Calculated properties

- thermal ALD of Ru on Ru(10-11) from Ru(Me-amd)2(CO)2, then O3, then H2, doses: 10 Pa for 2 s then 100 Pa for 10 s then 100 Pa for 10 s, with 5 s purges, Me-amd: N,N'-dimethylacetamidinate: a mean-field microkinetic model on RPBE//rev-vdW-DF2 (worse than guessing on published processes) (remark: this model missed its lab check; the precursor already loosens a ligand as it lands; the model has no sink for the precursor's carbon, so any that stays limits growth; saturation is unsure, as dense layers rebuild the surface; no growth of Ru; that may be false, as this functional puts deposition too far uphill) net Ru atom uptake per ALD cycle at 100 °C 0.017 atoms/nm², net Ru atom uptake per ALD cycle at 200 °C 0.00 atoms/nm², net Ru atom uptake per ALD cycle at 300 °C -0.050 atoms/nm²
- monoclinic β-Ga2O3 (C2/m) with 4.17% of the Ga atoms replaced by V (1.6×10²¹ cm⁻³), periodic neutral impurity centers of C_1h symmetry, 6 O in the first coordination shell, pristine r2SCAN lattice vectors, non-SOC calculation: r2SCAN (remark: not checked against measurements) lowest min.-spin V d-level centroid in the CB, E − E_VBM 4.65 eV, bottom of the lowest V d level in the minority-spin channel of the conduction band, relative to the valence band maximum 4.49 eV, top of the lowest spin-minority V d-derived band in the CB, measured from the VBM 4.85 eV, filling fraction of the lowest-lying minority-spin V d state in the conduction band 0.0 %, vanadium share of the lowest minority-spin V d band in the conduction band 82 %
- silicon-I, complex formed by cobalt at an interstitial site and a substitutional gallium atom (Co_i–Ga_Si), charge 0, spin 1, about C3v symmetry, nucleus: Si with 4 Si at 2.34 to 2.39 Å and 1 Co at 2.45 Å, 2.45 Å from the atom with the most spin, mean of 3 alike: r2SCAN on HSE06 geometries (remark: the isotropic part lacks core polarization) isotropic hyperfine constant a(²⁹Si) -9.93 MHz, b(²⁹Si) (A∥ = a + 2b) 1.23 MHz
- amorphous SiO2 capped with amorphous HfO2, Hf atom (bonded to 7 O at 2.04 to 2.29 Å; bonded to the added O; 3.1 Å into the amorphous HfO2 from the interface) at interstitial O (charge -2; 1.1 Å into the amorphous HfO2 from the interface) in a stack: HSE06 ΔSCF (remark: atoms' shifts narrowly missed their lab check; one small model of the interface; the frozen core made Hf's shifts 21% too large in test molecules) E_B(Hf 4f, with defect) − E_B(Hf 4f, same atom without defect) -0.94 eV
- hydroxylated monoclinic HfO2(-111), with 2.3 terminal OH and 2.3 bridging OH per nm², reaction O-H* + SiH(NMe2)3 → O-SiH(NMe2)2* + HNMe2 (first ligand exchange), slab area 1.31 nm² per cell: r2SCAN+rVV10 ZPVE correction to ΔE‡ referenced to the adsorbed reactants -0.02 eV, ΔZPE (separated reactants → transition state) 0.02 eV, ZPE(adsorbed pre-reaction complex) − ZPE(separated reactants) 0.04 eV
- the reaction Ti(N(CH3)2)2Cl2* → Ti(N(CH3)2)2Cl* + Cl* on Al-terminated Al3Ti(110) precovered with 17.1 H per nm², 1.4 nm² cell: harmonic transition-state theory on optB88-vdW//rev-vdW-DF2 (remark: the same calculation in rev-vdW-DF2 missed its lab check on clean surfaces' barriers; the layer rearranges into a higher form than its reference, and a lower one may exist; the barrier may be far too high, as the path may not begin at the reactant's lowest pose; the search may have missed a lower arrangement of the layer; may be too fast, as any rise to the separated fragments isn't counted) log10(k_f/s⁻¹) at 200 °C 8.3, log10(k_f/s⁻¹) at 300 °C 9.3, log10(k_f/s⁻¹) at 400 °C 10.1
- gas-phase dissociative electron attachment e⁻ + SeCl(NHtBu) → SeCl⁻ + NHtBu: r2SCAN-D4//ωB97X-D3(BJ) (remark: not checked against measurements) thermochemical threshold at 0 K 0.09 eV
- (001)-stacked superlattice of MgO and BeO, both in the sodium chloride structure, 2 and 1 cation planes in turn, stress-free, space group Cm, pseudocubic axes a ≤ b: PBEsol on r2SCAN+rVV10 geometries (remark: not checked against measurements; the rock-salt cell is probably only metastable; functionals give different forms of the rock-salt cell) average BEC of Mg along a 1.97 e, ⟨Z*_bb⟩ of Mg 1.97 e, mean cc component of the Born effective charge tensor of Mg 1.96 e, average BEC of Be along a 1.86 e, ⟨Z*_bb⟩ of Be 1.86 e, mean cc component of the Born effective charge tensor of Be 1.79 e